Simulation summary

formula, symmetry, case, method, remark, nuclear quadrupole coupling constant (NQCC) of gallium-69 [MHz], electric field gradient asymmetry parameter, site spin magnetisation (Voronoi-cell integration) [electrons], Ns↑ − Ns↓ in the atom's PAW sphere [electrons], integrated p spin density inside the atomic PAW sphere [electrons]
wurtzite GaN, P63mc, "N on Ga's site, charge -2, spin 1, about C1 symmetry, nucleus: Ga with 4 N at 1.93 to 1.96 Å, 5.55 Å from the atom with the most spin", HSE06, the state is in doubt; the ground state is unsure, -4.78, 0.72, 0.003, 0.001, 0.001